Computed values

crystal	theory	remark	Mo-rich formation energy for charge state q = 0, with manganese supplied from α-Mn [eV]	Se-rich formation energy for charge state q = 0, with manganese supplied from α-Mn [eV]
substitutional defect Mn_Mo in an unsupported 2H-MoSe2 sheet one monolayer thick	r2SCAN+rVV10	a lower bound, as the guest's own compounds aren't counted; not checked against measurements	1.67	-0.38